Task: estimate the DFT-LDA result for Y2Se3 in P2_1/m, No. 11 (remark: doubtful: it includes the strain energy of another functional's geometry).
Answer: formation energy -1.9 eV/atom